DFT (r2SCAN) gives Ba2AuN2 (C2/c) a formation energy per atom of -0.69 eV atom⁻¹.

DFT (r2SCAN) gives Ba<sub>3</sub>Sc<sub>2</sub>ZrO<sub>9</sub> (P-3m1) a density of states within about 0.4 eV of the Fermi energy of 0.806 states/eV per atom.

HISS predicts that a (001)-oriented Rb<sub>2</sub>K<sub>2</sub>OBr<sub>2</sub> surface (I4/mmm) (d<sub>slab</sub> = 8.6 Å) has an ionization potential of 3.84 eV.

DFT (r2SCAN) gives a (10-10)-oriented Y<sub>2</sub>Pt<sub>3</sub>Cu surface (P6<sub>3</sub>/mmc) (d<sub>slab</sub> = 14.1 Å) a surface energy γ of 1.68 J m⁻².

hybrid DFT (HSE06) gives a neutral Sb vacancy (site 1 of 5) in Bi5Sb7 (Cm) (36-atom cell, Bi-rich) (remark: doubtful: it includes the strain energy of another functional's geometry) a formation enthalpy of 1.69 eV.

DFT-PBEsol gives a (100)-oriented CaNi<sub>4</sub>Sb<sub>2</sub> surface (P4<sub>2</sub>/mnm) (d<sub>slab</sub> = 7.5 Å) a workfunction of 4.04 eV.

hybrid DFT (HSE06) gives a (110)-oriented CaMgLa<sub>2</sub> surface (P4/mmm) (d<sub>slab</sub> = 5.7 Å) (remark: doubtful: it includes the strain energy of another functional's geometry) a surface energy γ of 0.66 J m⁻².

DFT-PBEsol gives a (11-20)-oriented ordered Mg<sub>0.25</sub>Zn<sub>0.75</sub>S<sub>0.25</sub>Se<sub>0.75</sub> surface (P3m1) (d<sub>slab</sub> = 4.0 Å) an ionization potential of 6.22 eV.

PBEsol+DMFT gives the (010) surface of La2NiRuO6 (P21/c) (5.6 Å film) a largest long-lived d-shell local moment in the paramagnetic state of 1.810 μB and a largest equal-time local magnetic moment of any d shell of 1.997 μB.

MACE-MPA-0 (machine-learned potential) gives ordered ZnSnP<sub>1.5</sub>As<sub>0.5</sub> (C2) an arithmetic mean of the Voigt and Reuss shear moduli of 31.56 GPa, a Young's modulus E in the Hill approximation of 82.21 GPa and a ν (Hill average) of 0.302.

DFT (r2SCAN) gives a (010)-oriented Ba<sub>2</sub>ThCu<sub>2</sub>Se<sub>5</sub> surface (C2/m) (d<sub>slab</sub> = 8.4 Å) an ionization potential of 4.18 eV.

PBEsol+D3 gives a Hg<sub>Al</sub> center in NiAs-type AlP (P6<sub>3</sub>/mmc) (1 out of 18) a density of states within about 0.4 eV of the Fermi energy of 0.238 states/eV per atom.

DFT (r2SCAN) predicts that a (101)-oriented RuNi<sub>2</sub>Al<sub>3</sub> surface (P4/mmm) (d<sub>slab</sub> = 5.6 Å) has a surface energy γ of 2.58 J m⁻².

PET-OMAD-S (machine-learned potential) gives a (11-20)-oriented YScPd<sub>2</sub>Ga<sub>2</sub> surface (P-3m1) (d<sub>slab</sub> = 4.4 Å) a surface energy γ of 1.49 J m⁻².

DFT-PBEsol gives ordered Cs<sub>0.5</sub>Rb<sub>0.5</sub>LiCdTe<sub>2</sub> (C222) an average ε<sub>∞</sub> of 6.154 and a static refractive index n(0) averaged over directions of 2.481.

DFT (r2SCAN) predicts that a Hf<sub>La</sub> center in Ba<sub>2</sub>LaTaO<sub>6</sub> (C2/m) (1 out of 4) (remark: doubtful: the moment doesn't fit the electron count, so bands are partly filled on this k-mesh) has a net magnetic moment of the simulation cell (spin only) of 0.622 μB and a largest local magnetic moment (spin contribution) of 0.087 μB.

hybrid DFT (HSE06) predicts that a (010)-oriented CsSnF<sub>3</sub> surface (Pnma) (d<sub>slab</sub> = 6.8 Å) has a calculated smallest valence-to-conduction band gap at the same k-point of 3.597 eV.

vdW-DF-C09 gives Ni<sub>6</sub>TiSi<sub>4</sub> (P-6m2) (remark: doubtful: it includes the strain energy of another functional's geometry) a formation energy per atom of -0.61 eV atom⁻¹.

DFT (r2SCAN) predicts that a (101)-oriented TaNb<sub>2</sub>O<sub>6</sub> surface (P4<sub>2</sub>/mnm) (d<sub>slab</sub> = 8.6 Å) has a workfunction of 4.27 eV.

DFT (r2SCAN) gives a neutral B interstitial in AgCuGa (P-6m2) (36-atom cell, from the pure elements) a formation enthalpy of 2.26 eV.

PET-MAD-S 1.6 (machine-learned potential) gives a (110)-oriented BaIrIn<sub>2</sub> surface (Cmcm) (d<sub>slab</sub> = 4.1 Å) a surface energy γ of 0.78 J m⁻².

DFT-PBEsol gives Ni substituting for Pt (site 2 of 4) in CaY3Pt8 (P3m1) (1 in 24) a density of states within about 0.4 eV of the Fermi energy of 0.641 states/eV per atom.

TM predicts that a neutral Mg<sub>Ag</sub> center in Mg<sub>4</sub>Ag<sub>3</sub> (R-3) (Ag-rich limit, 28-atom supercell) (remark: doubtful: it includes the strain energy of another functional's geometry) has a formation enthalpy of 0.63 eV.

DFT-PBEsol predicts that a (10-10)-oriented LaCuGa surface (P-62m) (d<sub>slab</sub> = 6.1 Å) has a surface energy γ of 1.23 J m⁻².